According to PBE, trigonal Ge₃Si (space group P3m1) has a length of lattice vector a of 4.005 Å and a cell length c of 19.83 Å. At the PBEsol level, monoclinic Ga₄P₃As (space group Cm) shows an avg. distance from Ga to its 4 NNs of 2.379 Å. At the PBEsol+D3 level, Cd substituting for Zn (site 3 of 3) in MgHg2Zn3S6 (space group Cm) (1 in 6) (remark: doubtful: it includes the strain energy of another functional's geometry) shows a substitution energy of 0.47 eV. According to PBEsol, tetragonal PbBi(1 1 0) surface (space group P4/mmm) (thickness t = 7.3 Å) has a surface energy γ of 0.45 J/m². At the PBE level, zinc-blende SiGe (space group F4̄3m) shows an atomic volume of 22.0 A^3/atom. According to r2SCAN, CoNiAg2Cu4 (space group P4/nmm) has a calculated energy gap of 0.00 eV. According to PBE, substitutional Mg on the Al site (Mg_Al) (next to 2 As and 2 P) in monoclinic Al₂InGaP₃As (space group Cm) (1/12 substitution) (remark: doubtful) has a substitution energy of 1.04 eV. According to PBE, substitutional Pt on the Fe site (Pt_Fe) in orthorhombic VFeB₂ (space group Amm2) (1/7 substitution) has a substitution energy of 1.31 eV. According to PBE, substitutional Pb on the As site (Pb_As) in rhombohedral NaSn₂As₂ (space group R3̄m) (1/14 substitution) has a substitution energy of 0.94 eV. At the PBE level, S substituting for N (site 1 of 5) in YSc3AlN5 (space group R3m) (1 in 15) shows a calculated E_LUMO − E_HOMO of 0.000 eV. At the PBE level, triclinic Sc₂YInAl₂N₆ (space group P1) shows an enthalpy of formation of -1.21 eV per atom. At the PBE level, MgCdO2 (space group P4/mmm) shows a θD from elastic constants of 485.2 K. According to PBEsol+D3(BJ), substitutional Ag on the Zn site (Ag_Zn) (site 3 of 3) in monoclinic Mg₂Zn₃O₅ (space group Cm) (1/9 substitution) (remark: doubtful: it includes the strain energy of another functional's geometry) has a substitution energy of 4.08 eV. At the PBE level, a neutral N interstitial (Nᵢ) in rhombohedral MgGeN₂ (space group R3m) (28-site supercell) shows a cell spin magnetic moment of 1 μB and a max. atomic spin moment ms of 0.429 μB. According to HSEsol, Cd2PI (space group P3m1) has a calculated largest eigenvalue gap in the neighborhood of the Fermi level of 0.833 eV and a calculated E_LUMO − E_HOMO of 0.833 eV. According to PBE, orthorhombic Ba₂TiSnO₆ (space group Pmm2) has a length of lattice vector a of 4.098 Å, a b-axis length of 8.140 Å and a cell length c of 4.179 Å.